| formula | space group | theory | result |
|---|---|---|---|
| Sc2Zr2O7 | Fd-3m | r2SCAN | formation energy -3.54 eV per atom |
| cubic Mg2Si | - | r2SCAN+rVV10 | magnetic moment 0.00 μB per atom |